At the ωB97M-V//ωB97X-D3(BJ) level, gaseous Mg(vinyl)Cl (name: chloro(vinyl)magnesium) shows a C 2p contribution to the hole orbital after ionisation without geometry relaxation of 67 %, a H 1s contribution to the hole orbital after ionisation without geometry relaxation of 13 %, a Cl 3p contribution to the hole orbital after ionisation without geometry relaxation of 6 %, a Mg 3s contribution to the hole orbital after ionisation without geometry relaxation of 6 %, a C 2s contribution to the hole orbital after ionisation without geometry relaxation of 5 % and a root-mean-square (RMS) radius of the orbital from which the electron is removed in vertical ionization of 1.7 angstrom.